Simulation summary

With HSE06 hybrid DFT, we obtain for an interstitial tungsten atom in zinc-blende GaAs in F-43m (charge +3, spin 3/2, about Td symmetry, nucleus: As with 4 Ga at 2.51 to 2.53 Å and 1 W at 2.81 Å, 2.81 Å from the atom with the most spin, mean of 6 alike) (remark: the isotropic part lacks core polarization; in a test radical the isotropic part was over 25% off the all-electron value) an A_iso(⁷⁵As) of 2.49 MHz and a ⁷⁵As anisotropic hyperfine constant b (A∥ = a + 2b) of 12.2 MHz.